formula  space group  case  functional  remark  result
Cu  Fm-3m  Cl_i at the pure edge dislocation, b = (1/2)⟨110⟩,, Burgers vector 1/2⟨110⟩, line along ⟨112⟩, glide plane (111), one defect per 8.7 Å of line  GGA-PBEsol  -  Cl nearest-neighbour distance at the dislocation core 2.21 Å; q_Löwdin(Cl) at the dislocation core -0.33 e; lowest-energy site to core center distance 1.3 Å; percentage excess in Voronoi volume at its preferred site in the pristine core 3.1 %
zinc interstitial in amorphous ZrO2  -  charge +2, mean over cells  r²SCAN  not checked against measurements; a learned potential made the glass  migration barrier over 10 Å from the lowest-energy site 2.94 eV
the reaction HBr* + O* → OH* + Br* on Si-terminated hexagonal MoSi2(10-11)  -  -  RPBE//rev-vdW-DF2  -  activation energy relative to the separately adsorbed reactants 0.23 eV
zincblende SiGe  -  S incorporated on the Si sublattice (S(Si)), an ordered alloy, net spin 1 μB at charge +1 and 0 μB at charge 0  DD-r2SCAN  such values missed their lab check  Franck–Condon shift d_FC in charge state +1, from the geometry of charge state 0 0.03 eV; Huang–Rhys factor S for relaxation in charge state +1 from the geometry of charge state 0 0.97; ħΩ (charge +1, +1/0 configuration coordinate) 28 meV; Franck–Condon shift d_FC in charge state 0, from the geometry of charge state +1 0.03 eV; Huang–Rhys factor S for relaxation in charge state 0 from the geometry of charge state +1 0.95; ħΩ (charge 0, +1/0 configuration coordinate) 28 meV
reaction BaH2(g) + e⁻ → BaH⁻(g) + H(g)  -  -  r2SCAN-D4//ωB97X-D3(BJ)  not checked against measurements  E_th (thermochemical, 0 K) 1.76 eV
polar tetragonal (P4mm) PbTiO3(001) slab between the (001) faces of two short-circuited platinum electrodes  -  17 cation planes thick, ending in TiO2, at -3% biaxial strain, fcc Pt strained to fit the film, abrupt single-domain model  r2SCAN+rVV10  this method missed its lab check; includes any change in the interface's bonding  change in electron Schottky barrier height on polarization reversal (P away from minus toward the electrode) -0.20 eV; n-type SBH difference between polarization states (away from minus toward the electrode, scaled to large film thickness) -0.19 eV; effective screening length λ_eff -0.007 Å
orthorhombic WP2  -  r2SCAN structure, axes a < c < b  LAK  -  ballistic conductance per unit area across the (111) plane 0.186 ×10¹⁵ S/m²
the reactant complex of the gas-phase reaction HfCpCl3 + SiH3OSiOSiH3 → Hf(SiCl(OSiH3)2)CpCl2  -  singlet; second reactant: a molecular model of a twofold Si, which is a silylene; surface modeled: silica  PBE0-D3(BJ)//ωB97X-D3(BJ)  not checked against measurements  H − H(separated reactants) at 298 K -53.9 kJ/mol
TiCpNCl2 adsorbed on N/Ti-terminated TiN(100)  -  -  r2SCAN+rVV10//rev-vdW-DF2  the same calculation in rev-vdW-DF2 missed its lab check  formation energy E_f with respect to solid titanium and gaseous CH4, HCl, NH3 and H2 0.42 eV
wurtzite ZnO  P63mc  H incorporated on the O sublattice (H(O)), charge +1  r²SCAN  -  off-centre shift of hydrogen relative to the lattice site 0.17 Å
gaseous IrCp(CO)(NCMe)⁺  -  doublet, cation of: (acetonitrile)(carbonyl)(cyclopentadienyl)iridium  ωB97X-D3(BJ)  -  q_Hirshfeld(Ir) 0.21 e; Hirshfeld (stockholder) charge of coordinated cyclopentadienyl 0.36 e; Hirshfeld (stockholder) charge of bound CO 0.10 e; Hirshfeld charge on the acetonitrile ligand 0.33 e; unpaired spin population on iridium from Hirshfeld analysis 0.54; Hirshfeld spin population on the Cp ligand 0.28
GB diffusion of O in the Σ5 (310)[001] symmetric tilt GB of fcc Rh  -  -  r²SCAN  this method missed its lab check  sum of migration energy along [001] and any defect formation energy 0.69 eV; sum of migration energy along [1-30] and any defect formation energy 0.71 eV; activation energy in the easiest direction minus the bulk value -0.84 eV; activation energy in the easiest direction minus the bulk value, plus the segregation energy -2.18 eV
amorphous fluorinated silicon oxide (SiOF) with 7 at.% fluorine (simulation cell Si36F8O68)  -  one H2O molecule, at one cell's bottleneck, in a ring of 11 Si and 11 O atoms, centred 1.96 Å from the nearest atom of the undisturbed glass, closest contact H to O 2.30 Å, at the transition state  r2SCAN+rVV10  the glass is a bond-switching model  harmonic vibrational frequency of the guest's highest mode with the glass atoms frozen 3850 cm⁻¹; 2nd highest harmonic frequency from the guest-only partial Hessian 3750 cm⁻¹; 3rd highest guest harmonic frequency in the frozen-host approximation 1600 cm⁻¹; ω_harm of the guest (4th highest mode, fixed host) 500 cm⁻¹; ω_harm of the guest (5th highest mode, fixed host) 460 cm⁻¹; ω_harm of the guest (6th highest mode, fixed host) 250 cm⁻¹
N in place of O at the 180° domain wall on (100) in polar orthorhombic (Pca21) HfO2  -  with the tetragonal pattern reversed and the polar layers in register, charge -1, defect at (0.25, 0.25, 0.25) of the non-polar parent's cell, 4-fold O site, one defect per 51 Å² of wall, wall moving with oxygen crossing the cation plane  LDA on r2SCAN+rVV10 geometries  not checked against measurements; uncorrected for its images' field, which can attract the wall  E_b (wall step through the defect, easier direction) 0.071 eV; harder-direction activation barrier for a domain-wall step across the defect 0.211 eV; ΔE_barrier for the DW to pass the defect, overall, easier direction 0.269 eV; overall energy barrier for the domain wall to pass the defect, harder direction 0.271 eV
Pca2_1 HfO2 (111) slab in vacuum (5 cation layers)  -  polar axis c, with 1 × (O replaced by N on the positive face and H⁺ added on the negative face) per 45 Å² cell  r2SCAN+rVV10  not checked against measurements; sensitive to the arrangement of H; the k-mesh can miss a band edge  χ (bulk CBM, P⁺ surface) 1.91 eV; E_vac − E_CBM(bulk) at the negative polar face 1.53 eV
V_O+2H complex in a-InZnO (In:Zn = 1:3)  -  mean over sites  DD-PBE0  a learned potential made the glass; not checked against measurements; in r2SCAN it would probably ionise first at some sites; a larger cell would probably lower r2SCAN's barrier at most sites  lowest single-step barrier for H2 formation from two metal-bound H atoms in charge state 0 1.31 eV